Computed values

HSE06 gives the (110) face of half-Heusler ScPtSn (11.2 Å thick) a theoretical band gap of 0.00 eV. r²SCAN predicts that MgZr₂N₃ (Pnma) has a density of states within about 0.4 eV of the Fermi level of 0.166 states/eV per atom. r2SCAN+D3(BJ) gives LiIrF₆ (R3̄) a density of states within about 0.4 eV of the Fermi level of 0.422 states/eV per atom, a spin polarisation near the Fermi level of -99.66 % and a largest spin moment on one atom of 1.038 μB. HSE06 gives the (110) surface of PbCO2Cl (C2/m) (12.4 Å film) a mean distance to the nearest neighbour of 1.775 Å, a distance between the film's outermost nuclei of 11.23 Å and a shortest distance between two atoms of 1.240 Å.